First-principles data

We ran ωB97M-V//ωB97X-D3(BJ) on gaseous AsCl(hmds) (name: (bis(trimethylsilyl)amido)chloroarsenic) (remark: not checked against measurements) and found that its AEA is 1.62 eV.
When gaseous Mo(CO)5(PH3) (name: pentacarbonyl(phosphine)molybdenum) is calculated with ωB97M-V//ωB97X-D3(BJ) (remark: not checked against measurements), the AEA (anion consists of loosely bound fragments) is 0.51 eV and the vertical detachment energy (VDE) of the anion as a loosely bound fragment complex is 1.92 eV.
We ran CCSD(T)//ωB97X-D3(BJ) on gaseous FeI2(CO)2 (name: dicarbonyldiiodoiron) (remark: not checked against measurements; a ground state's spin is unsure) and found that its AEA is 2.93 eV.
We ran r2SCAN-D4//ωB97X-D3(BJ) on gaseous Hf(OMe)4(NCMe) (name: (acetonitrile)tetramethoxohafnium) (remark: not checked against measurements; the ion may have a lower form) and found that its AEA is 0.51 eV.
We ran ωB97M-V//ωB97X-D3(BJ) on gaseous FeH (name: iron monohydride) and found that its AEA is 0.69 eV.
We ran ωB97M-V//ωB97X-D3(BJ) on gaseous YCl2(thf) (name: dichloro(tetrahydrofuran)yttrium) (remark: not checked against measurements) and found that its AEA (anion consists of loosely bound fragments) is 0.58 eV.
When gaseous Si(OMe)3(Me-amd) (name: (N,N'-dimethylacetamidinato)trimethoxysilane) is calculated with PBE0-D3(BJ)//ωB97X-D3(BJ) (remark: not checked against measurements; the ion is at best metastable; a dipole-bound anion wouldn't show in this basis), the AEA is -0.45 eV.
We ran PBE0-D3(BJ)//ωB97X-D3(BJ) on gaseous Hf(NMe2)3(OAc) (name: (acetato)tris(dimethylamido)hafnium) (remark: not checked against measurements; the ion is at best metastable) and found that its AEA is -0.17 eV and its anion vertical detachment energy is 1.45 eV.
When gaseous Co2(CO)8 (name: dicobalt octacarbonyl) is calculated with PBE0-D3(BJ)//ωB97X-D3(BJ) (remark: not checked against measurements; the double hybrid and the other functionals disagree), the AEA is 2.19 eV.